Computed values

With r²SCAN ΔSCF, we obtain for an O atom (neighbours Ga at 1.81 Å (which has 4 O), Zn at 1.93 Å (4 O), Zn at 1.95 Å (4 O)) in reduced-density amorphous InGaZnO4 (ρ = 5.24 g cm⁻³) (quenched sample no. 5, free of defects) (remark: not checked against measurements; a learned potential made the glass) a ΔBE(O 1s) relative to the O mean in the defect-free film of -0.62 eV.